Calculated properties

compound & system & functional & remark & O–H distance of the newly created bond at the product geometry [angstrom] \\
\hline
a-SiO2 (4.1 OH/nm²) & etch step (*O)SiF3 + MeOH(g) → *OH + SiF3(OCH3)(g) (MeOH breaking the last Si-O back bond; once the site has reacted with 2 HF), Si site, reactant r(Si-F) = 1.56, 1.57, 1.57 Å and r(Si-O) = 1.60 Å, rupture of the 1.60 Å bond, A_cell = 1.45 nm² & r²SCAN+rVV10 & one patch of a glass that a learned potential made; one site of one small amorphous model; the surface is metastable, as it has a lower form & 0.98 \\